Computed values

crystal  symmetry  theory  result
La₂ReO₅  I4/m, #87  r²SCAN+rVV10  electron polaron level depth (E_CBM − ε_pol) 1.23 eV; self-trapping energy of the electron polaron 0.55 eV; depth of the self-trapped electron level on Re 1.23 eV
Pb₅Zr₄TiO₁₅  Cm, #8  DFT-r2SCAN  electron polaron level depth (E_CBM − ε_pol) 1.83 eV; self-trapping energy of the electron polaron 0.77 eV; energy gain from electron self-localization on a metal or metalloid atom 0.77 eV
rutile TiO2  P42/mnm  DFT-r2SCAN  electron polaron level depth (E_CBM − ε_pol) 0.72 eV; self-trapping energy of the electron polaron 0.10 eV; depth of the self-trapped electron level on Ti 0.72 eV
K₃Tl(TeO₃)₂  P-3, #147  DFT-r2SCAN  electron polaron level depth (E_CBM − ε_pol) 1.87 eV; self-trapping energy of the electron polaron 0.77 eV; depth of the self-trapped electron level on Te 1.87 eV